Computed values

Experimentally, Ir (Fm-3m) has a vacancy formation energy of 1.97 eV. Within PET-OMat-S (machine-learned potential), the neutral V<sub>Ir</sub> defect in hcp Ir (vs. pure elements, 36 atoms/cell) is found to have a formation energy of 1.25 eV.
Within PET-MAD-S 1.6 (machine-learned potential), the Mg<sub>Ag</sub> defect in delafossite AgInO<sub>2</sub> in R-3m (1 out of 7) is found to have a substitution energy of -2.34 eV.